With r2SCAN+rVV10, we obtain for Zr4Pd4SnGeSi2 (Pm) a hole effective mass mh* harmonically averaged over directions of 0.520 m₀.
Calculations on Ca2LaInS4 (P2/m) with MS1 (remark: doubtful: the gap is so narrow that the bands may be inverted) yield a hole effective mass mh* harmonically averaged over directions of 0.529 m₀.
With r2SCAN, we obtain for Zn4HfSn3O12 (P-1) (remark: doubtful) a hole effective mass mh* harmonically averaged over directions of 2.762 m₀.
With r2SCAN, we obtain for MgHgZn6S4Se4 (Fmm2) a hole effective mass mh* harmonically averaged over directions of 0.382 m₀ and an energy of mixing ΔE_mix (reference states: HgZn3S2Se2 and MgZn3S2Se2, both in space group Pmm2) of -0.975 meV/atom.
With r2SCAN, we obtain for Rb2YScS4 (P-3m1) a hole effective mass mh* harmonically averaged over directions of 0.680 m₀.
With PBEsol, we obtain for Na2ScSbSe3S (Pm) a hole effective mass mh* harmonically averaged over directions of 0.710 m₀, a G_VRH of 27.31 GPa, a Hill Young's modulus EH of 67.97 GPa, a highest zone-center phonon frequency of the computed cell of 270.2 cm-1, an energy of mixing ΔE_mix (reference states: Na2ScSbSe4 and Na2ScSbS4, both in space group P2/m) of 3.268 meV/atom and a Poisson's ratio (Voigt–Reuss–Hill average) of 0.244.
With r2SCAN, we obtain for AlInV2O8 (C2/m) (remark: doubtful) a hole effective mass mh* harmonically averaged over directions of 2.038 m₀.
With r2SCAN, we obtain for Sr8TeSe3H8 (C2/m) (remark: doubtful) a hole effective mass mh* harmonically averaged over directions of 0.790 m₀.
With PBEsol, we obtain for Be2Sn2PAs3 (C2) a hole effective mass mh* harmonically averaged over directions of 0.166 m₀.
With r2SCAN, we obtain for Zn7S3Te3Se (Cm) a hole effective mass mh* harmonically averaged over directions of 0.317 m₀ and an energy of mixing ΔE_mix (reference states: Zn7S3Te4 and Zn7S3Se4, both in space group Imm2) of 4.117 meV/atom.
With PBEsol, we obtain for lanthanum scandium oxide (LaScO3) (P-6m2) a hole effective mass mh* harmonically averaged over directions of 1.465 m₀.
With TASK, we obtain for Be3Zn2CdSe3Te3 (P31m) a hole effective mass mh* harmonically averaged over directions of 0.392 m₀.
Calculations on ordered RbCl0.2I0.8 (Immm) with WC yield a hole effective mass mh* harmonically averaged over directions of 1.374 m₀.
Calculations on a sheet of TiSnPtS6 (R3) (1 layer) with r2SCAN+D3(BJ) yield a hole effective mass mh* harmonically averaged over directions of 0.512 m₀.
With LAK, we obtain for Rb2AgAuH6 (I4/mmm) a hole effective mass mh* harmonically averaged over directions of 0.480 m₀.
With r2SCAN+SOC, we obtain for CdAlSbS (R3m) a hole effective mass mh* harmonically averaged over directions of 0.205 m₀.
Calculations on Ca5MgTe4S2 (C2/m) with SG4 yield a hole effective mass mh* harmonically averaged over directions of 0.337 m₀.
Calculations on AgZn2GaSe4 (Fmm2) with HSE06 yield a hole effective mass mh* harmonically averaged over directions of 0.353 m₀.
With SCAN, we obtain for Mg2SeIBr (C2/m) (remark: doubtful) a hole effective mass mh* harmonically averaged over directions of 0.633 m₀.
With BEEF-vdW, we obtain for MgCu2GeSe4 (I-42m) (remark: doubtful: the gap is so narrow that the bands may be inverted) a hole effective mass mh* harmonically averaged over directions of 0.179 m₀.
With r2SCAN, we obtain for Sr4Zn2SbP3 (Cm) a hole effective mass mh* harmonically averaged over directions of 0.430 m₀ and an energy of mixing ΔE_mix (reference states: Sr2ZnSb2 and Sr2ZnP2, both in space group Ibam) of 26.28 meV/atom.
Calculations on Sn3PtS8 (P-3m1) with HSE06+D3 yield a hole effective mass mh* harmonically averaged over directions of 0.711 m₀ and an energy of mixing ΔE_mix (reference states: SnS2 and PtS2, both in space group P-3m1) of -9.905 meV/atom.
With r2SCAN, we obtain for ordered Sn0.8Ge0.2Te (I4) a hole effective mass mh* harmonically averaged over directions of 0.115 m₀.
Calculations on Ca6SeTe5 (C2/m) with SOGGA11 yield a hole effective mass mh* harmonically averaged over directions of 0.346 m₀, a G_VRH of 22.86 GPa, a Hill Young's modulus EH of 57.16 GPa, a Poisson's ratio (Voigt–Reuss–Hill average) of 0.250, a polycrystalline longitudinal elastic wave velocity vl of 4.057 km/s and a shear sound speed (polycrystalline) of 2.342 km/s.
Calculations on Mg2GaIn3O8 (R3m) with BEEF-vdW yield a hole effective mass mh* harmonically averaged over directions of 1.440 m₀ and an optical transition energy (median) of 8.437 eV.
Calculations on copper aluminium ditelluride (CuAlTe2) (Fdd2) with PBEsol yield a hole effective mass mh* harmonically averaged over directions of 0.245 m₀.
With r2SCAN, we obtain for HfMnO4 (P2/c) (remark: not the ground state) a hole effective mass mh* harmonically averaged over directions of 1.828 m₀ and a largest atomic spin magnetic moment of 2.574 Bohr magnetons.
Calculations on Sc2BiSbTe6 (Pm) with r2SCAN+D3(BJ) yield a hole effective mass mh* harmonically averaged over directions of 0.546 m₀.
Calculations on Bi4Sb2Se9 (C2/m) with N12 yield a hole effective mass mh* harmonically averaged over directions of 0.675 m₀.
Calculations on BeHg3Te3S (R3m) with r2SCAN yield a hole effective mass mh* harmonically averaged over directions of 0.167 m₀, a highest zone-center phonon frequency of the computed cell of 526.9 cm-1 and an energy of mixing ΔE_mix (reference states: BeHg3Te4 and BeHg3S4, both in space group P-43m) of 20.95 meV/atom.
Calculations on Ga5NP4 (Imm2) with r2SCAN yield a hole effective mass mh* harmonically averaged over directions of 0.340 m₀.
With r2SCAN, we obtain for HgSb2S2Cl2 (C2/m) a hole effective mass mh* harmonically averaged over directions of 0.480 m₀, a G_VRH of 6.55 GPa, a Hill Young's modulus EH of 16.95 GPa, a highest zone-center phonon frequency of the computed cell of 312.1 cm-1, a Poisson's ratio (Voigt–Reuss–Hill average) of 0.294 and a polycrystalline longitudinal elastic wave velocity vl of 2.156 km/s.